{"compound": "oxygen interstitial (O_i) in the vicinity of the SiO₂–4H-SiC(11̄00) interface", "system": "interface 2, site 1.8 Å inside 4H-SiC, bonding (1C, 1Si) at +2 and 3Si at -2", "method": "HISS", "remark": "one site in one model; includes a wider rearrangement of the stack; the defect moves or rebonds away from this site; the same calculation in HSE06 missed its lab check", "effective correlation energy U_eff at charge state +1 [eV]": 0.36, "effective correlation energy U_eff at charge state 0 [eV]": 5.58, "effective correlation energy U_eff at charge state -1 [eV]": -3.00}